Computed values

crystal & symmetry & functional & ΔHf [eV atom⁻¹] \\
\hline
Mn3S2Te & P63mc & HSE & -1.0 \\